First-principles data

Formula & Space group & Case & Theory & AMSET-predicted Seebeck coefficient α at n$_{h}$ = 10¹⁹ cm⁻³ and T = 300 K [μV/K] & AMSET-calculated p-type power factor maximized over carrier concentration at 300 K [μW/(cm K²)] & AMSET best-axis power factor S²σ at optimal hole doping at 300 K [μW/(cm K²)] & Best-to-worst-axis S²σ ratio at 300 K from AMSET, at the hole concentration that maximises the best-axis S²σ & Maximum p-type thermoelectric figure of merit at 300 K (assumed κ$_{L}$) \\
\hline
Ge$_{3}$Ir$_{2}$Te$_{3}$ & R-3, #148 & temperature: 300, bands: hse06, carriers: holes, doping: 19 & AMSET without the carriers' screening of phonons (r2SCAN's bands fitted to HSE06's, with spin-orbit coupling) & 94 & 7.8 & 8.2 & 1.2 & 0.20 \\